Simulation summary

Within DFT (PBE), a (110) film of MnZnS2 (about 7 Å thick ({100} on the underlying cubic axes), with Sn for the outermost Mn) (remark: doubtful) is found to have a spin polarization near E_F of 47.31 %. Within DFT (PBE), Sc on the Ti site (Sc_{Ti}) in hexagonal TiSiC2 (P63mc, no. 186) (substitution level 1/8) is found to have a net μ_spin per cell of 0.942 Bohr magnetons and a largest atomic spin magnetic moment of 0.081 Bohr magnetons. A neutral vacancy on the Zr sublattice (V_{Zr}) (next to 3 C and 3 N) in trigonal Zr3CN2 (P-3m1, no. 164) (24 atoms/cell) was studied in DFT (PBEsol), where its average DOS within approximately ±0.4 eV of the Fermi level equals 0.184 states/eV per atom. Ta on the W site (Ta_{W}) in orthorhombic WIrO4 (Cmmm, no. 65) (substitution level 1/4) was studied in PET-OMAD-S (machine-learned potential), where its substitution energy E_sub equals -2.73 eV.